Computed values

tetragonal Ba₄Sn₃O₁₀ (I4/mmm)
functional: the study of doping limits (r2SCAN, against HSE06's band edges)
p-type pinning energy relative to the VBM: 0.88 eV
n-type doping limit below the conduction band minimum: -0.98 eV

monoclinic HgMoO₄ (C2/c)
functional: the study of doping limits (r2SCAN, against HSE06's band edges)
p-type pinning energy relative to the VBM: 0.95 eV
n-type doping limit below the conduction band minimum: 0.64 eV

α-Bi₂O₃
functional: the study of doping limits (r2SCAN, against HSE06's band edges)
p-type pinning energy relative to the VBM: 0.89 eV
n-type doping limit below the conduction band minimum: 0.76 eV

rhombohedral Sn₂O₃ (R3̄)
functional: the study of doping limits (r2SCAN+rVV10, against HSE06's band edges)
p-type pinning energy relative to the VBM: 0.37 eV

tetragonal CaO₂ (I4/mcm)
functional: the study of doping limits (r2SCAN+rVV10, against HSE06's band edges)
p-type pinning energy relative to the VBM: -1.27 eV
n-type doping limit below the conduction band minimum: 3.64 eV

orthorhombic Mg₁₉OsS₂₀ (Pmmm)
functional: the study of doping limits (r2SCAN+rVV10, against HSE06's band edges)
p-type pinning energy relative to the VBM: -1.58 eV
n-type doping limit below the conduction band minimum: 2.59 eV

La2ZnTiO6 (P21/c)
functional: the study of doping limits (r2SCAN, against HSE06's band edges)
p-type pinning energy relative to the VBM: 1.59 eV
n-type doping limit below the conduction band minimum: 1.19 eV

orthorhombic Cu₂SiS₃ (Imm2)
functional: the study of doping limits (r2SCAN, against HSE06's band edges)
p-type pinning energy relative to the VBM: -0.62 eV
n-type doping limit below the conduction band minimum: 0.19 eV

orthorhombic Li₄TaSb₁₁O₃₂ (Fmmm)
functional: the study of doping limits (r2SCAN, against HSE06's band edges)
p-type pinning energy relative to the VBM: 1.60 eV
n-type doping limit below the conduction band minimum: -1.54 eV

monoclinic Cu₃PSe₃S (Cm)
functional: the study of doping limits (r2SCAN, against HSE06's band edges)
p-type pinning energy relative to the VBM: -1.04 eV
n-type doping limit below the conduction band minimum: 0.56 eV

orthorhombic Cu₂SiSe₃ (Cmc2₁)
functional: the study of doping limits (r2SCAN, against HSE06's band edges)
p-type pinning energy relative to the VBM: -0.54 eV
n-type doping limit below the conduction band minimum: 0.93 eV

cubic Cu₃TaTe₄ (P4̄3m)
functional: the study of doping limits (r2SCAN, against HSE06's band edges)
p-type pinning energy relative to the VBM: -0.40 eV
n-type doping limit below the conduction band minimum: 0.29 eV

cubic CdSc₂Te₄ (Fd3̄m)
functional: the study of doping limits (r2SCAN+rVV10, against HSE06's band edges)
p-type pinning energy relative to the VBM: -0.40 eV
n-type doping limit below the conduction band minimum: -0.64 eV

monoclinic Cs₂GaAlSe₄ (C2)
functional: the study of doping limits (r2SCAN, against HSE06's band edges)
p-type pinning energy relative to the VBM: -0.29 eV

orthorhombic Rb₂O₂ (Immm)
functional: the study of doping limits (r2SCAN, against HSE06's band edges)
p-type pinning energy relative to the VBM: -0.56 eV
n-type doping limit below the conduction band minimum: 1.04 eV

cubic Ca₇PbO₈ (Fm3̄m)
functional: the study of doping limits (r2SCAN, against HSE06's band edges)
p-type pinning energy relative to the VBM: 0.55 eV
n-type doping limit below the conduction band minimum: 2.21 eV

half-Heusler NbRuSb
functional: the study of doping limits (r2SCAN+rVV10, against HSE06's band edges)
p-type pinning energy relative to the VBM: -0.10 eV
n-type doping limit below the conduction band minimum: -0.43 eV

orthorhombic Ca₂GeS₄ (Pnma)
functional: the study of doping limits (r2SCAN, against HSE06's band edges)
p-type pinning energy relative to the VBM: 0.39 eV
n-type doping limit below the conduction band minimum: 0.63 eV

KSbO3 (R-3)
functional: the study of doping limits (r2SCAN, against HSE06's band edges)
p-type pinning energy relative to the VBM: 1.32 eV
n-type doping limit below the conduction band minimum: -0.19 eV

tetragonal SnGeSe₄ (I4̄)
functional: the study of doping limits (r2SCAN+rVV10, against HSE06's band edges)
p-type pinning energy relative to the VBM: -0.11 eV

trigonal MoAs₂Te₂ (P3)
functional: the study of doping limits (r2SCAN+rVV10, against HSE06's band edges)
p-type pinning energy relative to the VBM: -0.36 eV
n-type doping limit below the conduction band minimum: 0.14 eV

orthorhombic Ba₂VN₃ (Cmce)
functional: the study of doping limits (r2SCAN, against HSE06's band edges)
p-type pinning energy relative to the VBM: 0.39 eV
n-type doping limit below the conduction band minimum: -0.63 eV
higher of the two doping limits, each measured into the gap from its band edge: 0.39 eV

α-BaTi(PO₄)₂
functional: the study of doping limits (r2SCAN+rVV10, against HSE06's band edges)
p-type pinning energy relative to the VBM: 0.77 eV

K2PdSnS4 (I4/mcm)
functional: the study of doping limits (r2SCAN+rVV10, against HSE06's band edges)
p-type pinning energy relative to the VBM: -0.11 eV
n-type doping limit below the conduction band minimum: 0.49 eV
higher of the two doping limits, each measured into the gap from its band edge: 0.49 eV